First-principles data

Q: What does HSE06 hybrid DFT give for La$_3$AlS$_6$ (Cmc2$_1$, No. 36)?
A: The net moment is 0.00 μB/atom.